Simulation summary

| Compound | Symmetry | System | Functional | Remark | Result | expt. |
|---|---|---|---|---|---|---|
| alpha-scandium oxide hydroxide | Pnma, orthorhombic | - | r2SCAN+rVV10 | - | ρ_calc 3.31 g/cm3; energy relative to the most stable decomposition products -8 meV/atom; cohesive energy of the solid 5.93 eV per atom | ScO(OH) (orthorhombic, Cmcm): density 3020 kg/m³, or 3.02 g/cm³ |
| CsNb4O10 | Cm | - | r²SCAN | the magnetic order is undecided | magnetic moment 0.04 Bohr magnetons per atom | - |
| (0001)-oriented rosiaite-type strontium metaantimonate surface | - | - | r²SCAN | may be polar | surface energy γ 2.20 J/m² | - |
| Zr-Mn-Fe compound ZrMnFe | Imma, orthorhombic | (001)-oriented surface | r²SCAN | - | work function Φ 3.64 eV | - |
| Sc2AlSb3O12 | P21/c, monoclinic | - | r2SCAN+rVV10 | - | B_0 204 GPa | - |
| KZr3O2N2 | R3m, rhombohedral | - | r²SCAN | - | E_form -2.22 eV per atom | - |
| Cs2SiI6 | Fm-3m | interstitial H | the study of a defect (r2SCAN, against HSE06's band edges, with one trapped carrier's self-interaction removed) | - | formation energy of the defect with the Fermi level at mid-gap, under growth conditions that favour it 0.82 eV | - |
| TiNb2Co2NiSi3 | P3m1 | - | r²SCAN | - | atomic volume 14.5 Å³/atom | - |